Computed values

Compound	Symmetry	Theory	Result
L12 Ni3Ge	#221	DFT (r2SCAN)	nearest neighbours (Ni–Ge) 2.50 Å; nearest neighbours (Ni–Ni) 2.50 Å
TiMnIrSn	#216	DFT (r2SCAN)	nearest neighbours (Mn–Sn) 2.74 Å; nearest neighbours (Ti–Ir) 2.74 Å
CaAg2Zn3	P6/mmm	DFT (r2SCAN)	nearest neighbours (Zn–Zn) 2.68 Å; nearest neighbours (Ag–Zn) 2.70 Å; nearest neighbours (Ca–Ag) 3.10 Å
Li2Y2PaS6	#12	DFT (r2SCAN)	nearest neighbours (Pa–S) 2.70 Å; nearest neighbours (Y–S) 2.72 Å; nearest neighbours (Li–S) 2.73 Å
La3Ni2Sn4	#12	DFT (r2SCAN)	nearest neighbours (Ni–Sn) 2.59 Å; nearest neighbours (La–Ni) 2.97 Å; nearest neighbours (La–Sn) 3.30 Å
NaMnHfS3	P21/m	DFT (r2SCAN)	nearest neighbours (Mn–S) 2.31 Å; nearest neighbours (Hf–S) 2.55 Å; nearest neighbours (Na–S) 2.87 Å
Ag2CdMnBr6	#146	r²SCAN+U+rVV10	nearest neighbours (Mn–Br) 2.67 Å; nearest neighbours (Ag–Br) 2.74 Å; nearest neighbours (Cd–Br) 2.74 Å
Fr2Rb3AtO6	#12	DFT (r2SCAN)	nearest neighbours (At–O) 2.03 Å; nearest neighbours (Rb–O) 2.81 Å; nearest neighbours (Fr–O) 2.96 Å
K2CaMgAs2	P-4m2	r²SCAN+rVV10	nearest neighbours (Ca–As) 2.84 Å; nearest neighbours (Mg–As) 2.84 Å; nearest neighbours (K–As) 3.36 Å
NaLi2NpBr6	#146	r²SCAN+U	nearest neighbours (Li–Br) 2.68 Å; nearest neighbours (Np–Br) 2.91 Å; nearest neighbours (Na–Br) 2.92 Å
LiRu2(P2O7)2	#2	DFT (r2SCAN)	nearest neighbours (P–O) 1.50 Å; nearest neighbours (Ru–O) 1.95 Å; nearest neighbours (Li–O) 2.08 Å
HfVAt6	#162	r²SCAN+rVV10	nearest neighbours (V–At) 2.92 Å; nearest neighbours (Hf–At) 2.94 Å
MgGaAl14	Amm2	DFT (r2SCAN)	nearest neighbours (Al–Al) 2.81 Å; nearest neighbours (Ga–Al) 2.81 Å; nearest neighbours (Mg–Ga) 2.83 Å
tungsten bronze K2YNb5O15	-	DFT (r2SCAN)	nearest neighbours (Nb–O) 1.90 Å; nearest neighbours (Y–O) 2.54 Å; nearest neighbours (K–O) 2.79 Å
Sc2Co3Ga	#166	DFT (r2SCAN)	nearest neighbours (Co–Co) 2.46 Å; nearest neighbours (Co–Ga) 2.52 Å; nearest neighbours (Sc–Co) 2.87 Å
CoNi2RhIr	#11	DFT (r2SCAN)	nearest neighbours (Co–Ni) 2.46 Å; nearest neighbours (Ni–Rh) 2.47 Å; nearest neighbours (Ni–Ir) 2.56 Å
scheelite-type NaLaW2O8	#82	DFT (r2SCAN)	nearest neighbours (W–O) 1.79 Å; nearest neighbours (La–O) 2.49 Å; nearest neighbours (Na–O) 2.52 Å
Tl2(SeH)I	#11	r²SCAN+rVV10	nearest neighbours (H–Se) 1.48 Å; nearest neighbours (Tl–Se) 3.19 Å; nearest neighbours (H–I) 3.23 Å
GdAcV2O8	#119	DFT (r2SCAN)	nearest neighbours (V–O) 1.71 Å; nearest neighbours (Gd–O) 2.43 Å; nearest neighbours (Ac–O) 2.49 Å
RbCuNb3Cl9	#2	DFT (r2SCAN)	nearest neighbours (Cu–Cl) 2.27 Å; nearest neighbours (Nb–Cl) 2.45 Å; nearest neighbours (Rb–Cl) 3.38 Å
YMg2Zn4	#71	DFT (r2SCAN)	nearest neighbours (Zn–Zn) 2.53 Å; nearest neighbours (Mg–Zn) 2.80 Å; nearest neighbours (Y–Zn) 3.06 Å
Na2CaCuF6	P21/c	r²SCAN+U	nearest neighbours (Cu–F) 1.93 Å; nearest neighbours (Ca–F) 2.22 Å; nearest neighbours (Na–F) 2.25 Å
Tl3LaTm2Te6	C2/m	r²SCAN+rVV10	nearest neighbours (Tm–Te) 3.05 Å; nearest neighbours (La–Te) 3.19 Å; nearest neighbours (Tl–Te) 3.37 Å
Co3Rh	#194	DFT (r2SCAN)	nearest neighbours (Co–Co) 2.48 Å; nearest neighbours (Co–Rh) 2.55 Å
PrPdHg	#189	DFT (r2SCAN)	nearest neighbours (Pd–Hg) 2.85 Å; nearest neighbours (Pr–Pd) 3.10 Å
Na2SrPuBr8	P2/m	r²SCAN+U	nearest neighbours (Pu–Br) 2.76 Å; nearest neighbours (Na–Br) 2.85 Å; nearest neighbours (Sr–Br) 2.93 Å
TiZnAl6	#123	DFT (r2SCAN)	nearest neighbours (Al–Al) 2.80 Å; nearest neighbours (Ti–Al) 2.80 Å; nearest neighbours (Zn–Al) 2.81 Å
Rb2BiPuSe4	#10	r²SCAN+rVV10	nearest neighbours (Pu–Se) 2.94 Å; nearest neighbours (Bi–Se) 2.97 Å; nearest neighbours (Rb–Se) 3.41 Å
ScNbMo4	#216	DFT (r2SCAN)	nearest neighbours (Mo–Mo) 2.65 Å; nearest neighbours (Nb–Mo) 3.11 Å; nearest neighbours (Sc–Mo) 3.11 Å
NaMn2InBr6	C2/c	r²SCAN+U+rVV10	nearest neighbours (Mn–Br) 2.47 Å; nearest neighbours (Na–Br) 2.88 Å; nearest neighbours (In–Br) 3.12 Å
Mn2TiGe	#225	DFT (r2SCAN)	nearest neighbours (Mn–Ge) 2.63 Å; nearest neighbours (Mn–Ti) 2.63 Å
ScNi4Cu	#216	DFT (r2SCAN)	nearest neighbours (Ni–Ni) 2.34 Å; nearest neighbours (Ni–Cu) 2.76 Å; nearest neighbours (Sc–Ni) 2.76 Å